[r²SCAN+rVV10] Te4 V1 Zr2 (space group C2/m): number of electrons in occupied 5p states per Te atom = 4.4, occupied Te 5p band centre relative to E_F = -3.62 eV